DFT-r2SCAN gives NaLiPb2Cl6 (#146) a lowest optical phonon at the zone centre (negative if imaginary) of 53.31 cm⁻¹.